DFT results

GGA-PBEsol predicts that Ni on the Pd site (Ni(Pd)) (site 2 of 5) in MnPd11 (Immm) (1 in 33) (remark: not the ground state) has a substitutional energy of 0.22 eV.